Computed values

Gd2LiMoO6 (C2/m)
functional: r2SCAN
calculated least direct gap: 1.66 eV

AsCl9S13 (R3)
functional: r2SCAN+D4
magnetic moment: 0.00 μB/atom

CuF9Tl7 (C2/m)
functional: r2SCAN
formation energy: -1.82 eV/atom

Lu2O2Se (P-3m1)
functional: PBE
volume: 16.6 Å³/atom

Li3Mg2ZnN3 (Imm2), gap: HSE06, wavelength: 400, thickness: 500
functional: r2SCAN with independent particles and HSE06's gap, where absorption reaches 1 per μm
photon energy at which absorption reaches 1 per μm: 3.04 eV

Ir2NiOs2 (I4/mmm), non-spin-polarized
functional: r2SCAN
shear modulus: 209 GPa
Young's modulus: 524 GPa

LaAuGa (P-6m2)
functional: r2SCAN
formation energy: -0.87 eV/atom

TlBAs2 (I-42d)
functional: r2SCAN
magnetic moment: 0.00 μB/atom